Computed values

neighborite (NaMgF3), (001)-plane biaxial strain: +2.25%, cell clamped out of plane / PBEsol / strain-induced change in total energy: 5.934 meV per atom / average in-plane stress (tensile positive): 3.549 GPa
TaMoSe4 (Pmmn), +3% biaxial strain in the (010) plane / PBE+D3(BJ) / theoretical band gap: 0.00 eV
TiVFe2 (P4/mmm) / PBE / DOS within ~0.2 eV of EF: 0.929 states/eV per atom / Fermi velocity averaged over the Fermi surface: 2.517 10⁵ m/s / spin polarization around the Fermi energy: 59.71 % / maximum site-projected spin moment: 0.564 μ_B
CuAl (P3m1, no. 156) / MACE-MPA-0 (machine-learned potential) / heat of formation: -0.05 eV atom⁻¹; vs measured: CuAl (η2, C2/m): formation enthalpy -39.9 kJ/mol
Ag2GaVTe4 (I-4, no. 82), +3% [001] uniaxial strain / SevenNet-0 (machine-learned potential) / strain-induced change in total energy: 1.660 meV per atom / tension-positive uniaxial stress: 0.583 GPa
Fe3AlGe (Pm-3m, no. 221) / PBEsol / spin polarization around the Fermi energy: -61.45 % / maximum site-projected spin moment: 2.010 μ_B
GaB3N2Sb2 (Pmm2, no. 25) / rVV10 / heat of formation: 0.50 eV atom⁻¹
BaSrHfSnO6 (F-43m) / HSE06@PBE / theoretical band gap: 5.88 eV